diffusive transport of chlorine along the Σ3[1-10](111) symmetric tilt GB in tungsten (bcc) was studied in DFT-r2SCAN (remark: this method missed its lab check), where its E_seg relative to the most stable bulk W site (negative = bound) equals -2.49 eV.
SnO2 (P42/mnm) with P on 6.25% of the Sn sites (1.7×10²¹ cm⁻³) (periodic array of neutral dopants, at the undoped r2SCAN lattice, no spin-orbit coupling) was studied in TASK on r2SCAN geometries (remark: not checked against measurements), where its impurity potential seen by electrons 1.90 eV from EC at a crystal momentum transfer of 0.82 Å⁻¹ (rms matrix element × V_cell) equals 3 eV Å³.
the aqueous conversion of [Fe(NO3)3(H2O)2] (pentagonal bipyramidal, sextet, ligand bound by 5 O) to [Fe(NO3)3(H2O)2] (dodecahedral, sextet, ligand bound by 6 O) (ligand, in any protonation state: nitrate) was studied in PBE0-D3(BJ)/SMD//B3LYP-D4 with no outer waters (remark: not checked against measurements), where its standard-state Gibbs free energy change (25 °C) equals 6.4 kJ mol⁻¹.
Within RPBE//rev-vdW-DF2, the reaction Al(CH2CHCH2)(C2H5)2* → Al(C2H5)2* + CH2CHCH2* on Al/Rh-terminated RhAl(110) (remark: this method puts whole depositions too far uphill) is found to have a ΔrE for separately adsorbed species of -0.54 eV.
Within DFT-HSE06, migration of the H interstitial in ZnO (path: the lowest for long-range travel, charge +1) (remark: a rival form or path lies close; not checked against measurements) is found to have a minimum eigenvalue of ΔPij = Pij(saddle) − ⟨Pij(ground state)⟩, averaged over orientations, P being the elastic dipole tensor (positive for expansion) of -8.7 eV, a ΔP2 (ΔP1 ≤ ΔP2 ≤ ΔP3), principal values of the saddle-point elastic dipole minus the orientation-averaged ground-state dipole, positive = expansive of -1.9 eV and a largest eigenvalue of ΔPij = Pij(saddle) − ⟨Pij(ground state)⟩ averaged over orientations (positive for lattice expansion) of 0.8 eV.
Within DFT-r2SCAN, the Mn_i defect in monoclinic HfO2 is found to have a shortest Mn–O bond length, q = +4 of 1.83 Å, a shortest Mn–O bond length, q = +3 of 1.85 Å, a shortest Mn–O bond length, q = 0 of 1.96 Å, a shortest Mn–O bond length, q = -1 of 1.92 Å and a shortest Mn–O bond length, q = -2 of 1.96 Å.
Within HSE06 on r2SCAN geometries, an O atom (bonded to 3 In and 1 Zn; 2.56 Å from the defect) at an O vacancy (charge 0; the missing O was bonded to 1 In, 1 Ga and 2 Zn; nearest metals Zn at 1.7 Å, Zn at 1.7 Å, Ga at 1.7 Å, In at 2.4 Å and In at 3.4 Å) in melt-quenched amorphous InGaZnO4 (quench rate 270 K/ps) (remark: such values missed their lab check; a learned potential made the glass; includes a lasting rearrangement of the glass) is found to have a ¹⁷O C_Q of 2.11 MHz.
Within rev-vdW-DF2, BCl3 adsorbed on Ru(0001) (remark: this method missed its lab check on binding energies) is found to have a harmonic Gibbs free energy of adsorption at 10 Pa and 200 °C of -0.45 eV, a harmonic Gibbs free energy of adsorption at 10 Pa and 300 °C of -0.21 eV and a harmonic Gibbs free energy of adsorption at 10 Pa and 400 °C of 0.03 eV.
An O atom (neighbours Ga at 1.86 Å (which has 3 O), Ga at 1.93 Å (5 O), Ga at 1.95 Å (6 O); 2.8 Å from the defect) at an O vacancy holding one H (charge 0; as H on metal; the missing O was bonded to 3 Ga; nearest metals Ga at 1.7 Å, Ga at 1.8 Å, Ga at 1.9 Å, Ga at 3.3 Å and Ga at 3.3 Å) in amorphous Ga2O3 was studied in DFT-r2SCAN (remark: not checked against measurements; a learned potential made the glass; this form is never the stable one in HSE06), where its A_iso(¹⁷O) equals -70.0 MHz, its ¹⁷O hyperfine principal value (smallest in magnitude) equals -55.0 MHz, its ¹⁷O HFC tensor principal value of intermediate magnitude equals -55.0 MHz and its ¹⁷O hyperfine principal value (largest in magnitude) equals -99.0 MHz.
Within r2SCAN+rVV10, the reaction O-[C6H15Si]* + HfCp(NMe2)3 → O-Hf(C5H5)(NMe2)2* + [C6H15Si]NMe2 (HfCp(NMe2)3 = (cyclopentadienyl)tris(dimethylamido)hafnium) at a full inhibitor layer of butyl(dimethylamino)dimethylsilane (bound by SiMe2(nBu)(NMe2) + H* → SiC6H15* + C2H7N; 2.1 per nm²), less one molecule per cell, on amorphous SiO2 with 4.1 OH per nm² (1.45 nm² cell) (remark: not checked against measurements; from a constrained structure, not a true saddle; one patch of a glass that a learned potential made; the slab has a lower form) is found to have a transition-state energy relative to the separated reactants of 0.81 eV and an ETS − EIS, with the adsorbed state as initial state (IS) of 1.85 eV.
Within a collision-limit estimate on r2SCAN-D4//PBE0-D3(BJ), the gas-phase reaction Ta(OH) → Ta + OH (remark: not checked against measurements; spin-orbit coupling is treated only roughly) is found to have a log10 of the upper-bound first-order rate constant (s⁻¹) in the high-pressure limit at 200 °C of -34.3, a log10 of the upper-bound first-order rate constant (s⁻¹) in the high-pressure limit at 300 °C of -25.6 and a log10 of the upper-bound first-order rate constant (s⁻¹) in the high-pressure limit at 400 °C of -19.4.
Within LC-ωPBE-D3(BJ)/SMD//B3LYP-D4, the aqueous cleavage of the Si-N bond of SiF3-NHSiH3 (a cluster model of silicon nitride) by water (helped by NH4⁺) (3 further explicit waters, etchant at 1 mol/L, associative path) (remark: this method missed its lab check) is found to have a ΔG(separated reactants → reactant complex) at 25 °C of 25.8 kJ mol⁻¹, a Gibbs free energy of the first transition state (Si-O bond formation) relative to the separated reactants at 25 °C of 34.4 kJ mol⁻¹, a free-energy difference at 25 °C (first intermediate, an adduct, minus separated reactants) of 13.8 kJ mol⁻¹, a Gibbs free energy of the second intermediate (adduct) relative to the separated reactants at 25 °C of 24.7 kJ mol⁻¹, a Gibbs free energy of the third intermediate (adduct) relative to the separated reactants at 25 °C of -13.2 kJ mol⁻¹ and a G_rel of the product complex (25 °C, reference: infinitely separated reactants) of -43.5 kJ mol⁻¹.
Within r2SCAN+rVV10, the band of the scissor of SiH2 bonded to C and Ge (one mode per cell) at the reacting site after the step SiH3CH3(g) → SiH2CH3* + H* (at two bonded surface atoms (bare Ge and bare Ge)) on otherwise H-covered Ge(110) (1.4 nm² cell) (remark: the product may have lower forms) is found to have a vibrational frequency in the harmonic approximation of 935 cm-1 and a harmonic band position after H → D exchange of 686 cm-1.
Within ωB97M-V/C-PCM//B3LYP-D4, the aqueous cleavage of the Si-O bond of SiH2(SiH3)-OH (a cluster model of silicon) by F⁻ (3 further explicit waters, etchant at 1 mol/L, associative path) (remark: this method missed its lab check; no saddle was found, so a constrained structure stands in for it) is found to have a Gibbs free energy of the first transition state (Si-F bond formation) relative to the separated reactants at 25 °C of 45.5 kJ mol⁻¹ and a Gibbs free energy of TS2 (Si–O bond cleavage with H transfer) relative to the separated reactants at 25 °C of 85.7 kJ mol⁻¹.
A vacancy of Si in beta-Si3N4 (P63/m) (net spin 2 μB at charge 0 and 1 μB at charge -1) was studied in DFT-HSE06, where its (0/-) thermodynamic transition level above the valence band edge equals 1.21 eV and its (0/-) thermodynamic transition level below the conduction band edge equals 4.56 eV.
Within B2GP-PLYP-D3(BJ)//ωB97X-D3(BJ), gaseous Fe(OH)(Me-amd) (name: (N,N'-dimethylacetamidinato)(hydroxo)iron) (remark: not checked against measurements; spin-contaminated) is found to have an EA_ad (rearranged anion structure) of -0.08 eV and a VDE of the rearranged anion of 0.67 eV.